Simulation summary

[hybrid DFT (HSE06)] AgCu2La8 (space group C2/m, No. 12): density of states within about 0.4 eV of the Fermi level = 0.805 states/eV per atom